Calculated properties

Compound, System, Theory, Remark, E − E_V of amorphous ZrO₂ for the vertical +1 → 0 transition [eV], Relaxation energy after the vertical transition from charge +1 to 0 [eV], "Mass-weighted atomic displacement on charge capture or emission, ΔQ (+1/0) [amu^½ Å]"
interstitial oxygen near the interface between amorphous ZrO₂ and the underlying amorphous Al₂O₃, "located 4.4 Å inside the amorphous ZrO₂ layer from interface 2, coordinated by 2 O + 1 Zr at charge +2 and by 3 Zr at charge -2", hybrid DFT (HSE06), one site in one model; this method missed its lab check; includes rebonding, 3.26, 1.90, 15.5